Relaxed structures from a DFT study of Si on Ga's site at the Sb core of the 30° Shockley partial in GaSb (F-43m)

They can include metastable forms and reference structures, such as a clean host or a free molecule. Learned potentials proposed many of the starting structures, and made any amorphous part.

The defect in the dipole's cell (Ga287Sb288Si), relaxed in r2SCAN:
576
Lattice="23.1983 -21.2788 1.0439 21.9976 21.2788 -0.9209 0 0 17.3492" pbc="T T T"
Sb 13.518 10.172 -0.383
Ga 31.08 11.095 -0.319
Sb 18.604 6.637 -0.197
Sb 26.134 6.632 -0.165
Ga 21.115 7.513 -0.162
Ga 28.628 7.519 -0.224
Sb 21.088 10.17 -0.177
Sb 28.598 10.173 -0.231
Ga 16.041 11.049 -0.247
Ga 23.595 11.053 -0.173
Sb 16.069 13.715 -0.216
Ga 26.105 14.6 -0.172
Sb 23.711 3.089 -0.078
Ga 18.672 3.982 -0.124
Ga 26.205 3.977 -0.106
Sb 23.602 13.71 -0.135
Ga 18.591 14.593 -0.144
Sb 18.657 17.252 -0.052
Sb 26.145 17.254 -0.089
Ga 21.179 18.151 -0.025
Ga 23.832 0.435 0.052
Ga 16.364 0.454 0.064
Sb 13.875 -0.453 0.159
Ga 13.983 -3.128 0.301
Ga 29.066 -3.098 0.266
Sb 31.694 -7.511 0.437
Sb 34.226 -3.881 0.435
Ga 11.578 -6.689 0.459
Ga 34.21 -6.569 0.538
Sb 11.531 -4.056 0.464
Sb 9.079 -7.549 0.631
Ga 6.643 -3.122 0.759
Ga 36.771 -3.04 0.932
Sb 6.807 -0.462 0.981
Ga 4.337 0.453 1.029
Sb 44.578 -0.461 1.199
Ga 42.107 0.447 1.26
Sb 4.591 3.108 1.311
Sb 36.932 -0.394 1.413
Ga 7.149 3.964 1.391
Sb 7.191 6.632 1.491
Ga 37.318 4.056 1.625
Sb 37.357 6.695 1.66
Ga 9.725 7.486 1.696
Sb 34.832 3.221 1.827
Ga 32.363 7.579 1.796
Sb 32.34 10.219 1.819
Ga 12.257 11.092 1.756
Sb 10.252 -0.557 1.864
Sb 12.364 2.981 1.867
Sb 14.799 6.612 1.87
Sb 29.889 6.644 1.935
Sb 17.307 10.166 1.935
Ga 27.348 11.057 1.948
Ga 14.877 3.944 1.966
Ga 29.95 3.987 2.005
Sb 22.377 6.63 2.015
Ga 17.32 7.502 1.958
Ga 24.879 7.513 2.004
Sb 24.849 10.168 1.992
Ga 19.823 11.049 1.988
Sb 19.842 13.71 2.027
Sb 27.346 13.71 1.982
Ga 22.354 14.598 2.043
Sb 32.519 -0.438 2.13
Sb 19.943 3.094 2.067
Sb 27.465 3.092 2.066
Ga 22.446 3.974 2.078
Sb 22.412 17.257 2.134
Ga 24.924 18.157 2.106
Sb 25.132 -0.453 2.211
Ga 20.081 0.443 2.229
Ga 27.624 0.437 2.168
Sb 17.589 -0.449 2.259
Si 12.595 0.378 2.287
Sb 20.264 -18.166 2.387
Ga 22.769 -17.269 2.354
Sb 22.837 -14.612 2.436
Ga 25.349 -13.727 2.45
Ga 22.832 -6.642 2.441
Sb 22.771 -3.987 2.368
Ga 17.739 -3.102 2.384
Ga 25.274 -3.107 2.375
Ga 17.85 -13.705 2.496
Sb 17.854 -11.054 2.518
Sb 25.372 -11.069 2.478
Ga 20.354 -10.176 2.474
Ga 27.889 -10.193 2.527
Sb 20.33 -7.522 2.453
Sb 27.88 -7.532 2.496
Ga 15.302 -6.651 2.523
Sb 15.255 -3.996 2.46
Sb 30.353 -3.984 2.478
Ga 32.862 -3.056 2.531
Ga 12.838 -10.174 2.639
Sb 12.806 -7.522 2.644
Ga 30.396 -6.645 2.578
Ga 10.328 -3.079 2.645
Sb 32.946 -11.109 2.691
Sb 35.477 -7.506 2.742
Ga 34.807 0.708 2.663
Ga 7.843 -6.676 2.826
Sb 7.866 -4.033 2.892
Ga 38.008 -6.657 2.984
Sb 38.063 -3.994 3.074
Ga 40.612 -3.13 3.168
Sb 3.094 -0.452 3.197
Ga 8.2 0.429 3.188
Ga 0.609 0.45 3.278
Sb 40.88 -0.475 3.41
Ga 38.414 0.391 3.515
Sb 8.41 3.072 3.587
Sb 38.54 3.082 3.735
Ga 36.109 7.579 3.838
Sb 11.002 6.554 3.895
Ga 10.974 3.857 3.953
Ga 33.628 4.178 3.986
Sb 33.59 6.786 3.977
Ga 13.513 7.495 4.012
Sb 13.517 10.175 3.954
Ga 31.096 11.068 4.018
Sb 18.6 6.632 4.144
Ga 28.637 7.525 4.11
Sb 28.601 10.177 4.106
Ga 16.038 11.057 4.092
Sb 16.06 13.725 4.124
Sb 16.163 3.093 4.177
Sb 31.211 3.095 4.157
Ga 18.676 3.978 4.22
Ga 26.206 3.973 4.229
Sb 26.143 6.629 4.169
Ga 21.111 7.511 4.175
Sb 21.088 10.168 4.159
Ga 23.595 11.053 4.164
Sb 23.605 13.711 4.201
Ga 18.584 14.596 4.199
Ga 26.11 14.601 4.168
Ga 31.279 0.412 4.308
Sb 23.714 3.089 4.256
Sb 18.642 17.256 4.297
Sb 26.156 17.258 4.253
Ga 21.164 18.153 4.315
Sb 28.81 -0.456 4.389
Sb 21.381 -0.449 4.386
Ga 23.871 0.436 4.368
Ga 16.303 0.45 4.406
Sb 24.009 -18.163 4.515
Ga 26.535 -17.271 4.528
Sb 19.012 -3.988 4.549
Ga 21.505 -3.102 4.523
Sb 13.786 -0.449 4.514
Ga 19.022 -17.272 4.572
Sb 19.087 -14.614 4.645
Sb 26.603 -14.611 4.62
Ga 21.588 -13.726 4.611
Sb 21.604 -11.068 4.639
Ga 24.111 -10.186 4.642
Sb 24.093 -7.529 4.618
Ga 26.604 -6.654 4.649
Ga 19.072 -6.642 4.619
Sb 26.547 -3.997 4.566
Ga 13.982 -3.127 4.619
Ga 29.053 -3.102 4.609
Ga 29.129 -13.735 4.69
Sb 29.16 -11.068 4.71
Ga 16.602 -10.174 4.694
Sb 16.577 -7.525 4.676
Sb 14.11 -11.062 4.774
Ga 31.686 -10.188 4.831
Sb 31.699 -7.509 4.773
Ga 11.547 -6.629 4.83
Sb 11.495 -3.962 4.848
Sb 34.244 -3.884 4.769
Ga 34.218 -6.57 4.871
Sb 9.075 -7.564 4.975
Ga 6.666 -3.135 5.106
Ga 36.812 -3.083 5.247
Ga 34.891 0.703 5.176
Sb 6.866 -0.472 5.296
Ga 4.386 0.454 5.365
Sb 44.525 -0.456 5.548
Ga 42.042 0.448 5.634
Sb 37.171 -0.464 5.696
Sb 4.591 3.113 5.65
Ga 7.133 3.994 5.737
Sb 7.188 6.652 5.829
Ga 37.343 4.063 5.912
Sb 37.365 6.699 5.979
Ga 9.728 7.483 6.029
Sb 34.873 3.201 6.075
Ga 12.255 11.094 6.094
Sb 12.313 3.03 6.207
Sb 14.798 6.616 6.211
Ga 32.356 7.582 6.182
Sb 32.341 10.218 6.182
Ga 14.842 3.949 6.305
Ga 29.941 3.988 6.304
Sb 22.378 6.627 6.35
Sb 29.883 6.644 6.274
Ga 17.319 7.505 6.297
Ga 24.879 7.507 6.337
Sb 17.307 10.167 6.27
Sb 24.843 10.161 6.328
Ga 19.824 11.046 6.325
Ga 27.342 11.04 6.288
Sb 27.329 13.69 6.327
Sb 32.742 -0.379 6.413
Sb 19.952 3.093 6.405
Sb 27.459 3.09 6.405
Ga 22.452 3.973 6.415
Sb 19.844 13.705 6.361
Ga 22.355 14.595 6.377
Ga 24.917 18.157 6.439
Sb 17.632 -0.456 6.55
Ga 20.115 0.442 6.532
Ga 27.577 0.434 6.546
Sb 22.409 17.253 6.464
Sb 25.1 -0.458 6.568
Sb 20.251 -18.165 6.729
Ga 22.761 -17.268 6.694
Sb 22.768 -3.989 6.706
Ga 17.752 -3.109 6.709
Ga 25.27 -3.111 6.713
Sb 22.833 -14.61 6.775
Ga 17.858 -13.703 6.825
Ga 25.346 -13.723 6.788
Sb 25.373 -11.063 6.816
Ga 20.355 -10.176 6.81
Sb 20.329 -7.523 6.79
Sb 27.889 -7.522 6.834
Ga 15.316 -6.654 6.846
Ga 22.83 -6.644 6.779
Sb 15.268 -3.997 6.779
Sb 30.376 -3.96 6.81
Ga 12.517 0.421 6.755
Sb 17.857 -11.054 6.853
Ga 27.892 -10.185 6.868
Sb 12.836 -7.576 6.939
Ga 30.408 -6.628 6.912
Ga 32.89 -3.016 6.853
Sb 32.946 -11.111 7.025
Ga 12.851 -10.215 6.953
Sb 35.471 -7.504 7.084
Ga 10.306 -3.239 7.138
Ga 7.824 -6.714 7.17
Ga 38 -6.653 7.334
Sb 7.818 -4.077 7.263
Sb 38.042 -3.988 7.44
Ga 40.584 -3.115 7.515
Sb 3.082 -0.451 7.502
Ga 0.614 0.456 7.58
Ga 7.927 0.466 7.558
Sb 10.282 -0.669 7.821
Sb 40.759 -0.45 7.792
Ga 38.273 0.487 7.943
Sb 8.386 3.082 7.923
Sb 38.507 3.147 8.085
Sb 10.985 6.575 8.247
Ga 36.116 7.554 8.172
Ga 10.968 3.888 8.298
Ga 33.641 4.01 8.298
Sb 33.627 6.666 8.303
Sb 13.515 10.176 8.291
Ga 13.507 7.497 8.351
Sb 28.594 10.16 8.446
Ga 16.04 11.051 8.428
Ga 31.078 11.073 8.359
Sb 16.169 3.085 8.502
Sb 31.175 3.12 8.484
Sb 18.606 6.637 8.48
Sb 26.132 6.627 8.509
Ga 21.116 7.513 8.512
Ga 28.627 7.509 8.451
Sb 21.086 10.168 8.498
Ga 23.593 11.049 8.502
Sb 16.066 13.716 8.457
Sb 23.594 13.706 8.541
Ga 18.588 14.593 8.529
Ga 26.095 14.593 8.51
Ga 31.401 0.476 8.556
Sb 23.714 3.086 8.596
Ga 18.672 3.982 8.551
Ga 26.205 3.974 8.568
Sb 26.123 17.248 8.595
Sb 18.65 17.252 8.62
Ga 21.169 18.152 8.646
Sb 21.356 -0.452 8.729
Sb 28.908 -0.448 8.69
Ga 16.444 0.444 8.725
Ga 23.84 0.432 8.717
Sb 13.998 -0.487 8.801
Sb 24.008 -18.161 8.85
Ga 19.016 -17.265 8.916
Ga 26.531 -17.266 8.867
Sb 19.01 -3.992 8.886
Sb 26.553 -3.988 8.903
Ga 21.501 -3.105 8.86
Ga 29.065 -3.099 8.941
Sb 19.079 -14.606 8.987
Sb 26.603 -14.608 8.955
Ga 21.583 -13.723 8.951
Ga 29.13 -13.737 9.037
Sb 21.604 -11.064 8.978
Ga 16.597 -10.184 9.03
Ga 24.111 -10.182 8.98
Sb 16.573 -7.532 9.011
Sb 24.096 -7.524 8.956
Ga 19.067 -6.646 8.956
Ga 26.609 -6.647 8.986
Ga 14.029 -3.15 8.966
Sb 14.106 -11.082 9.111
Sb 29.159 -11.07 9.052
Sb 31.694 -7.509 9.111
Sb 34.226 -3.879 9.11
Ga 31.685 -10.189 9.167
Ga 11.61 -6.822 9.159
Ga 34.21 -6.566 9.212
Sb 11.618 -4.211 9.174
Sb 9.079 -7.575 9.315
Ga 6.614 -3.124 9.456
Ga 36.772 -3.037 9.605
Sb 6.649 -0.454 9.664
Ga 4.212 0.473 9.736
Sb 44.56 -0.459 9.857
Ga 42.094 0.449 9.924
Sb 4.567 3.116 9.997
Sb 36.936 -0.391 10.086
Ga 7.131 3.969 10.096
Sb 7.183 6.635 10.177
Ga 37.318 4.058 10.299
Sb 37.355 6.697 10.335
Ga 9.717 7.494 10.38
Ga 12.255 11.094 10.432
Sb 12.361 3.033 10.518
Sb 34.832 3.221 10.502
Sb 14.812 6.631 10.542
Ga 32.362 7.566 10.471
Sb 32.344 10.203 10.496
Ga 14.865 3.97 10.631
Sb 29.887 6.635 10.61
Ga 17.328 7.516 10.633
Sb 17.31 10.175 10.61
Ga 27.343 11.044 10.623
Sb 19.949 3.093 10.74
Sb 27.463 3.088 10.741
Ga 29.948 3.98 10.68
Sb 22.378 6.629 10.689
Ga 24.878 7.509 10.679
Sb 24.845 10.162 10.667
Ga 19.825 11.053 10.663
Sb 19.836 13.711 10.702
Sb 27.336 13.694 10.659
Ga 22.346 14.596 10.719
Sb 10.354 -0.686 10.796
Sb 32.519 -0.437 10.806
Ga 27.618 0.433 10.845
Ga 22.447 3.975 10.751
Sb 22.392 17.253 10.808
Ga 24.896 18.152 10.785
Sb 17.654 -0.455 10.922
Sb 25.124 -0.454 10.888
Ga 12.74 0.421 10.948
Ga 20.126 0.443 10.895
Ga 22.762 -17.265 11.03
Sb 22.768 -3.985 11.044
Sb 20.257 -18.164 11.061
Sb 22.833 -14.609 11.111
Ga 25.346 -13.725 11.126
Ga 20.352 -10.175 11.15
Sb 20.327 -7.52 11.129
Ga 22.83 -6.641 11.116
Sb 15.285 -4.012 11.133
Ga 17.762 -3.109 11.053
Ga 25.271 -3.107 11.05
Ga 17.849 -13.703 11.171
Sb 17.851 -11.051 11.195
Sb 25.37 -11.066 11.154
Ga 27.888 -10.192 11.209
Sb 27.878 -7.531 11.175
Ga 15.325 -6.665 11.192
Sb 30.353 -3.984 11.154
Ga 32.861 -3.055 11.207
Ga 12.863 -10.251 11.311
Sb 12.86 -7.623 11.319
Ga 30.395 -6.646 11.255
Ga 10.358 -3.291 11.314
Ga 34.809 0.707 11.338
Sb 32.942 -11.103 11.367
Sb 35.475 -7.504 11.417
Ga 7.83 -6.698 11.505
Sb 7.843 -4.059 11.576
Ga 38.007 -6.656 11.659
Sb 38.062 -3.993 11.749
Ga 40.609 -3.128 11.843
Ga 8.066 0.401 11.79
Sb 2.997 -0.458 11.883
Ga 0.538 0.457 11.955
Sb 40.882 -0.473 12.085
Ga 38.416 0.393 12.191
Sb 8.44 3.033 12.247
Sb 38.537 3.085 12.413
Ga 36.113 7.568 12.525
Ga 11.005 3.871 12.618
Sb 10.997 6.563 12.575
Sb 13.517 10.178 12.628
Ga 33.628 4.175 12.663
Sb 33.591 6.783 12.655
Ga 13.513 7.499 12.682
Ga 31.093 11.061 12.69
Sb 16.166 3.089 12.836
Sb 31.21 3.094 12.833
Sb 18.605 6.636 12.816
Sb 26.141 6.627 12.845
Ga 21.114 7.513 12.849
Ga 28.635 7.52 12.785
Sb 21.088 10.169 12.834
Sb 28.599 10.17 12.78
Ga 16.038 11.06 12.767
Ga 23.594 11.052 12.839
Sb 16.058 13.727 12.799
Ga 26.102 14.597 12.842
Sb 23.712 3.088 12.932
Ga 18.67 3.981 12.887
Ga 26.204 3.971 12.905
Sb 23.6 13.708 12.875
Ga 18.582 14.597 12.875
Sb 26.146 17.251 12.919
Ga 31.277 0.411 12.985
Sb 18.638 17.256 12.974
Ga 21.157 18.153 12.995
Sb 28.806 -0.456 13.066
Sb 21.377 -0.447 13.079
Ga 16.378 0.442 13.057
Ga 23.867 0.435 13.052
Sb 23.994 -18.161 13.193
Ga 19.019 -17.27 13.249
Ga 26.521 -17.264 13.214
Sb 19.013 -3.986 13.234
Sb 26.543 -3.995 13.243
Ga 21.505 -3.1 13.203
Sb 13.918 -0.467 13.173
Sb 19.084 -14.611 13.323
Sb 26.597 -14.607 13.299
Ga 21.585 -13.724 13.289
Sb 21.6 -11.065 13.317
Ga 24.107 -10.184 13.319
Sb 24.089 -7.527 13.296
Ga 26.6 -6.652 13.326
Ga 19.072 -6.64 13.3
Ga 14.009 -3.126 13.284
Ga 29.05 -3.102 13.285
Ga 29.129 -13.744 13.382
Sb 29.16 -11.075 13.392
Ga 16.602 -10.17 13.376
Sb 16.576 -7.519 13.365
Sb 34.244 -3.884 13.445
Sb 14.117 -11.077 13.472
Ga 31.685 -10.191 13.512
Sb 31.699 -7.511 13.451
Ga 11.592 -6.731 13.473
Ga 34.218 -6.571 13.548
Sb 11.57 -4.101 13.496
Sb 9.086 -7.575 13.645
Ga 6.641 -3.111 13.775
Ga 36.813 -3.083 13.923
Ga 34.894 0.702 13.852
Sb 6.769 -0.455 13.962
Ga 4.309 0.452 14.02
Sb 44.509 -0.457 14.244
Ga 42.03 0.447 14.321
Sb 4.585 3.102 14.321
Sb 37.175 -0.465 14.373
Ga 7.155 3.928 14.416
Sb 7.196 6.606 14.505
Ga 37.343 4.063 14.595
Sb 37.365 6.7 14.67
Ga 9.727 7.47 14.713
Sb 10.204 -0.638 14.818
Sb 34.873 3.2 14.753
Ga 12.254 11.088 14.771
Sb 12.358 3.015 14.853
Sb 14.81 6.628 14.878
Ga 32.356 7.585 14.858
Sb 17.312 10.174 14.944
Sb 32.341 10.222 14.858
Ga 14.853 3.966 14.963
Ga 29.94 3.989 14.98
Sb 22.378 6.629 15.025
Sb 29.882 6.645 14.95
Ga 17.326 7.514 14.967
Ga 24.88 7.51 15.012
Sb 24.846 10.164 15.002
Ga 27.345 11.049 14.96
Ga 19.828 11.05 15
Sb 19.846 13.708 15.036
Sb 27.34 13.699 14.993
Sb 32.744 -0.38 15.088
Sb 19.947 3.095 15.077
Sb 27.458 3.091 15.081
Ga 22.447 3.974 15.09
Ga 22.356 14.597 15.053
Sb 22.413 17.254 15.139
Ga 24.922 18.156 15.111
Ga 20.103 0.444 15.231
Ga 27.574 0.435 15.225
Sb 25.096 -0.456 15.252
Sb 17.617 -0.448 15.254
Ga 12.541 0.38 15.3
Sb 20.247 -18.166 15.406
Ga 22.756 -17.267 15.374
Sb 22.765 -3.987 15.387
Ga 17.746 -3.102 15.393
Ga 25.267 -3.109 15.392
Sb 22.83 -14.61 15.452
Ga 17.856 -13.701 15.504
Ga 25.343 -13.722 15.467
Sb 17.854 -11.051 15.535
Sb 25.372 -11.062 15.491
Ga 20.353 -10.174 15.49
Ga 27.891 -10.185 15.544
Sb 20.326 -7.52 15.472
Sb 27.889 -7.521 15.509
Ga 15.309 -6.637 15.535
Ga 22.827 -6.642 15.458
Sb 15.257 -3.978 15.472
Sb 30.376 -3.961 15.485
Ga 32.89 -3.017 15.528
Ga 12.852 -10.209 15.648
Sb 12.835 -7.571 15.64
Ga 30.408 -6.628 15.588
Sb 32.945 -11.121 15.707
Ga 10.322 -3.118 15.654
Sb 35.47 -7.508 15.76
Ga 7.833 -6.685 15.831
Sb 7.852 -4.048 15.904
Ga 37.999 -6.655 16.011
Sb 38.042 -3.989 16.117
Ga 40.585 -3.117 16.195
Sb 3.09 -0.455 16.192
Ga 8.191 0.353 16.194
Ga 0.621 0.452 16.272
Sb 40.76 -0.453 16.48
Ga 38.274 0.483 16.625
Sb 8.425 3.014 16.601
Sb 38.509 3.142 16.763
Ga 10.977 3.847 16.93
Sb 11.002 6.547 16.926
Ga 36.111 7.568 16.859
Ga 33.642 4.014 16.974
Sb 33.626 6.671 16.979
Ga 13.513 7.491 17.02
Ga 31.403 0.478 17.23
Sb 16.165 3.094 17.168
Sb 31.176 3.122 17.159
Sb 21.344 -0.449 17.422
Sb 28.911 -0.447 17.364
Sb 24.014 -18.163 17.524
Ga 26.539 -17.269 17.539
Ga 21.494 -3.102 17.542
Ga 19.017 -17.267 17.594
Sb 26.606 -14.611 17.63
Ga 21.584 -13.724 17.628
Sb 24.098 -7.524 17.631
Ga 19.06 -6.641 17.638
Sb 19 -3.985 17.57
Sb 26.555 -3.987 17.577
Sb 19.081 -14.608 17.663
Ga 29.136 -13.748 17.701
Sb 21.605 -11.065 17.654
Sb 29.162 -11.078 17.721
Ga 16.592 -10.176 17.711
Ga 24.112 -10.182 17.656
Sb 16.563 -7.522 17.697
Ga 26.609 -6.646 17.66
Sb 14.098 -11.062 17.809
Ga 31.685 -10.191 17.842
